Compound, Symmetry, Case, Theory, Remark, Principal ²⁵Mg hyperfine value (smallest in size) [MHz], Principal ²⁵Mg hyperfine value (middle in size) [MHz], Principal ²⁵Mg hyperfine value (largest in size) [MHz]
MgO, Fm-3m, "defect pair of a Mg monovacancy and substitutional Li on the Mg site, charge -1, spin 1, about C2v symmetry, nucleus: Mg with 6 O at 2.02 to 2.20 Å, 2.2 Å from the atom with the most spin, mean of 2 alike", hybrid DFT (HSE06), the isotropic part lacks core polarization, 1.25, 2.80, 2.81
alpha-Al2O3, -, "defect pair of substitutional Mg on the Al site and substitutional Mg on the Al site, charge -1, spin 1/2, about C1 symmetry, nucleus: Mg with 6 O at 1.95 to 2.06 Å, part of the defect, 2.02 Å from the atom with the most spin", hybrid DFT (HSE06), the isotropic part lacks core polarization, 1.18, 2.24, 2.26